DFT results

When As substituting for P in a sheet of GeP (1 in 18) is calculated with HSEsol, the ionization potential (IP) is 6.04 eV. We ran r²SCAN on Nb substituting for Te in Sc2MnTeO8 [Cmmm] (1 in 4) and found that its total spin moment m_s of the cell is 11.07 Bohr magnetons and its maximum spin magnetic moment on a single atom is 2.601 Bohr magnetons. We ran r²SCAN on W substituting for Ti in D022 TiAl3 [I4/mmm] (1 in 9) and found that its ΔE_sub is 0.73 eV. We ran HSE06 on a neutral V_P center (site 2 of 4) in ordered Ga0.5Al0.5BP2 [Pm, #6] (64 atoms per supercell) and found that its calculated maximum gap around the Fermi energy is 0.438 eV, its calculated E_LUMO − E_HOMO is 0.022 eV, its total spin moment m_s of the cell is 1 Bohr magnetons and its maximum spin magnetic moment on a single atom is 0.197 Bohr magnetons.